Calculated properties

With HISS, we obtain for the (10-10) C14 Be2Re surface (d_slab = 11.3 Å) a calculated bandgap energy of 0.00 eV.
Calculations on the (001) Ca2LaCu4Ga2 surface in C2/m (d_slab = 16.1 Å) with hybrid DFT (HSE06) yield a calculated bandgap energy of 0.00 eV.
With DFT (PBEsol), we obtain for the (110) GdPtSi surface in I41md (d_slab = 5.8 Å) a calculated bandgap energy of 0.00 eV.
Calculations on CaGe2As2 in R-3m with HSEsol yield a calculated bandgap energy of 0.00 eV.
Calculations on the (100) Pd8SbTe2 surface in C2/m (d_slab = 7.1 Å) with DFT (r2SCAN) yield a calculated bandgap energy of 0.00 eV.
Calculations on the (100) CoPt4Ni4 surface in I4/mmm (d_slab = 15.8 Å) with HISS yield a calculated bandgap energy of 0.00 eV.
Calculations on the (010) V2CuGa surface in P21/m (d_slab = 7.8 Å) with hybrid DFT (HSE06) yield a calculated bandgap energy of 0.00 eV.
Calculations on a thin film exposing the (110) face of MgSc2Ir (thickness t ≈ 9 Å (ordered-cell indices), Rh substitution at the outermost Ir sites) with hybrid DFT (HSE06) yield a calculated bandgap energy of 0.00 eV.
Calculations on the (10-11) AuAg4 surface in R-3m (d_slab = 7.4 Å) with DFT (PBEsol) yield a calculated bandgap energy of 0.00 eV.
Calculations on Ta3Mo5 in I4mm with hybrid DFT (HSE06) yield a calculated bandgap energy of 0.00 eV.
Calculations on the (001) BaPd4Ge4 surface in I4/m (d_slab = 4.8 Å) with DFT (r2SCAN) yield a calculated bandgap energy of 0.00 eV.
With DFT (r2SCAN), we obtain for Ti2VNb2Cr2 in C2/m a calculated bandgap energy of 0.00 eV.